First-principles data

TaIrTe4, sheet / r2SCAN / lattice constant a: 3.801 Å / lattice constant b: 12.60 Å / mean distance to the nearest neighbour: 2.698 Å / height between the outermost atoms: 3.989 Å / shortest distance from Te to its first shell of neighbours: 2.646 Å / longest distance from Te to its first shell of neighbours: 2.898 Å